| Formula | Space group | Functional | Result |
|---|---|---|---|
| Ba-Pt-In compound Ba3Pt2In3 | Cmcm | r²SCAN | bare Drude plasma energy 2.82 eV; lowest principal unscreened plasma frequency 1.89 eV; lowest plasmon energy ħω_pl 9.74 eV; LSPR quality factor −ε′/ε″ (λ = 633 nm) 0.35; solar absorptance of an opaque sample 46 %; fraction of daylight transmitted by a 10-nm-thick film 40 % |
| hafnium gold silicide (HfAuSi) | Pnma | r²SCAN | bare Drude plasma energy 3.20 eV; lowest principal unscreened plasma frequency 2.88 eV; lowest plasmon energy ħω_pl 18.14 eV; solar absorptance of an opaque sample 49 %; fraction of daylight transmitted by a 10-nm-thick film 22 %; hyperbolic spectral bandwidth Δ(ħω) 0.00 eV |
| Mn-Au compound Mn2Au5 | C2/m | r²SCAN | bare Drude plasma energy 4.91 eV; lowest principal unscreened plasma frequency 4.55 eV; LSPR quality factor −ε′/ε″ (λ = 633 nm) 0.35; solar absorptance of an opaque sample 36 %; fraction of daylight transmitted by a 10-nm-thick film 21 %; absorptive part ε2 of the interband dielectric function averaged from 800 to 2500 nm 42 |
| Ca2Rh | Fm-3m | r²SCAN | bare Drude plasma energy 3.77 eV; lowest plasmon energy ħω_pl 0.81 eV; threshold photon energy ħω_ib for interband absorption 0.72 eV; width of the transparent window on the high-energy side of the plasmon 0.00 eV; LSPR quality factor −ε′/ε″ (λ = 633 nm) 0.24; solar absorptance of an opaque sample 49 % |